{"formula": "splitting of the silicon–nitrogen bond of SiF2-NH in the SiF2NH(SiH2NH)2 ring, a molecular model of silicon nitride, on reaction with HF2⁻ in water", "case": "3 extra explicit H2O, [etchant] = 1 M, associative alternative to the lowest pathway found", "xc": "r²SCAN-D4/SMD//B3LYP-D4", "remark": "this method missed its lab check; ωB97M-V's Si-N barriers are far below those from measured etch rates", "effective activation Gibbs energy at 25 °C (maximum rise above the lowest preceding minimum, reactants included) [kJ/mol]": 59.1}